Simulation summary

| Formula | Case | Theory | Remark | Result |
|---|---|---|---|---|
| amorphous indium gallium oxide with an atomic In:Ga ratio of 1:5 | Ga atom (neighbours O at 1.86, 1.89 and 1.89 Å; nearest metal Ga at 2.86 Å; 1.94 Å from the defect) with the most spin in its sphere at an O vacancy holding one H (charge 0; as H on metal; the missing O was bonded to 3 Ga; nearest metals Ga at 1.9 Å, Ga at 1.9 Å, Ga at 2.0 Å, Ga at 3.1 Å and Ga at 3.6 Å) | r2SCAN | not checked against measurements; a learned potential made the glass; this method's Ga and In couplings were 30 to 70% too small in two measured radicals; the isotropic part lacks core polarization; this form is never the stable one in HSE06 | A_iso(⁶⁹Ga) 3863 MHz; principal ⁶⁹Ga hyperfine coupling constant of smallest magnitude 3773 MHz; ⁶⁹Ga hyperfine tensor eigenvalue of second-largest magnitude 3775 MHz; principal ⁶⁹Ga hyperfine coupling constant of largest magnitude 4041 MHz |
| amorphous Al2O3 with 7.2 OH per nm² | reaction O-H* + MoOF4 → O-MoOF3* + HF at a full inhibitor layer of aniline (bound by aniline + OH* → C6H6N* + H2O; 4.5 per nm²), less one molecule per cell,, 1.11 nm² cell | optB88-vdW//r2SCAN+rVV10 | not checked against measurements; a higher saddle may lie on the way; one patch of a glass that a learned potential made; the slab has a lower form | energy of the transition state with respect to the separated reactants 0.32 eV; activation barrier from the adsorbed state 1.53 eV; increase in TS energy caused by the inhibitor, relative to the uninhibited surface, each at its best site 1.53 eV |
| the aqueous cleavage of the Sn-O bond of Sn(CH3)(OH)2-OSn(OH)2CH3 (a cluster model of a tin-oxo resist) by acetic acid | 3 further explicit waters, etchant at 1 mol/L, a path on which the metal first binds the new group | ωB97M-V/C-PCM//B3LYP-D4 | this method missed its lab check; the change with temperature is unreliable; rough, as its top isn't a saddle; the metal has fewer neighbors than in many solids, so may react far more easily than its film; the metal may hold too few waters; ωB97M-V's barriers on metals are below measured ones; forms with a further bridge, which can be much lower, were left out | common logarithm of the transition-state theory (TST) rate per bond per second in 1 molar etchant at 80 °C 9.7 |
| tantalum at a Σ5 (001) twist boundary in body-centered cubic molybdenum | substitutional (Mo replaced), solute loading 2.01 atoms per nm² | PBEsol + Landauer transport | the same calculation in r2SCAN missed its lab check on pure metals' clean boundaries; may not be converged | segregation-induced change in GB specific resistance 0.040 fΩ m²; area-specific resistance 1.11 fΩ m²; ⟨R⟩, average electron reflection probability 58.6 %; area-normalized Landauer conductance 0.5269 ×10¹⁵ S/m² |